[DFT (r2SCAN)] tetragonal Ca3Mn2Ni4As6 (I4/mmm): net magnetic moment μ = 0.00 μB/atom
[r2SCAN+rVV10] tetragonal K2BaSnTe4 (I-42m), (100) facet: specific surface energy = 0.34 J/m2
[DFT (r2SCAN)] trigonal EuTa2S6 (P-31m): enthalpy of formation = -1.37 eV per atom
[r2SCAN+U] tetragonal Cu2Au2O5 (I41/a): net magnetic moment μ = 0.22 μB/atom
[r2SCAN+U] rhombohedral Mg3Mn2O5 (R-3m): signed distance to the hull of all other phases (positive above) = 16 meV/atom
[DFT (r2SCAN)] hexagonal titanium nickel tin (TiNiSn) (P63mc), (10-12) facet, without spin polarization (remark: may be polar): specific surface energy = 1.96 J/m2
[DFT (r2SCAN)] Sr7Sc6ZrO18 (R-3): net magnetic moment μ = 0.00 μB/atom
[diffusion Monte Carlo on cohesion (with LDA's fixed nodes, against r2SCAN+rVV10)] cubic boron arsenide: DMC correction to the cohesive energy = -0.16 eV per atom
[DFT (r2SCAN)] tetragonal La2FeTiAsN3 (P4/nmm), (102) facet: specific surface energy = 1.13 J/m2
[DFT (r2SCAN)] orthorhombic Hf2Mn4AuGa2C3 (Cmcm): shear elastic modulus = 95 GPa, Young's modulus E = 220 GPa
[DFT (r2SCAN)] tetragonal MgPtMoO6 (P42nm): calculated energy gap = 0.83 eV
[DFT (r2SCAN)] tetragonal Ag2RuF6 (P42/mnm): mean atomic volume = 15.6 Å^3/atom